Relaxed structures from a DFT study of gaseous Se(tBu)2; name: bis(tert-butyl)selenium

They can include metastable forms and fragments. An ion may have rearranged or come apart. Learned potentials proposed many of the starting structures.

The neutral form of Se(tBu)2 (8 C, 18 H and 1 Se atoms, singlet), relaxed in ωB97X-D3(BJ):
27
pbc="F F F"
Se 0.112 0.016 -1.345
C -2.37 -0.076 0.159
C -1.302 0.919 -0.303
C -1.912 1.877 -1.335
C -0.751 1.719 0.877
H -1.974 -0.799 0.885
H -2.775 -0.64 -0.695
H -3.202 0.467 0.642
H -2.266 1.334 -2.226
H -1.18 2.632 -1.66
H -2.777 2.398 -0.891
H 0.042 2.41 0.554
H -0.345 1.066 1.663
H -1.564 2.312 1.329
C 2.111 -1.848 -1.044
C 1.336 -0.914 -0.105
C 0.599 -1.741 0.948
C 2.31 0.068 0.551
H 2.606 -1.284 -1.85
H 2.891 -2.382 -0.475
H 1.445 -2.594 -1.505
H 1.327 -2.347 1.514
H 0.067 -1.107 1.671
H -0.128 -2.424 0.482
H 2.849 0.652 -0.21
H 1.798 0.773 1.219
H 3.052 -0.488 1.151

The cation of Se(tBu)2 (8 C, 18 H and 1 Se atoms, charge +1, doublet), relaxed in ωB97X-D3(BJ):
27
pbc="F F F"
Se 0.308 1.129 0.513
C 2.152 -0.511 -0.872
C 1.026 0.475 -1.208
C -0.065 -0.146 -2.078
C 1.584 1.756 -1.841
H 2.662 -0.768 -1.815
H 1.779 -1.442 -0.427
H 2.906 -0.067 -0.202
H -0.893 0.553 -2.264
H -0.463 -1.079 -1.658
H 0.387 -0.39 -3.053
H 0.792 2.487 -2.06
H 2.068 1.488 -2.793
H 2.344 2.235 -1.204
C -1.007 0.354 2.8
C -0.938 -0.153 1.354
C -0.408 -1.584 1.291
C -2.288 0.013 0.646
H -0.037 0.271 3.314
H -1.733 -0.266 3.349
H -1.351 1.399 2.856
H -1.1 -2.22 1.866
H -0.374 -1.979 0.267
H 0.586 -1.678 1.752
H -3.031 -0.583 1.201
H -2.635 1.058 0.654
H -2.27 -0.352 -0.389

The anion of Se(tBu)2 (8 C, 18 H and 1 Se atoms, charge -1, doublet), relaxed in ωB97X-D3(BJ):
27
pbc="F F F"
Se 0.833 -0.184 -1.716
C -2.73 0 0.105
C -2.356 1.45 0.082
C -2.5 2.175 -1.221
C -1.259 1.905 0.995
H -2.777 -0.398 1.134
H -1.962 -0.583 -0.447
H -3.704 -0.18 -0.385
H -3.45 1.929 -1.727
H -1.672 1.878 -1.899
H -2.445 3.27 -1.092
H -0.282 1.606 0.56
H -1.338 1.447 1.996
H -1.251 3.004 1.111
C 2.667 -2.205 -0.788
C 1.791 -1.076 -0.233
C 0.786 -1.665 0.763
C 2.682 -0.061 0.493
H 3.396 -1.806 -1.511
H 3.221 -2.722 0.024
H 2.048 -2.947 -1.318
H 1.304 -2.18 1.599
H 0.147 -0.874 1.188
H 0.126 -2.391 0.262
H 3.409 0.382 -0.206
H 2.077 0.762 0.906
H 3.239 -0.539 1.326
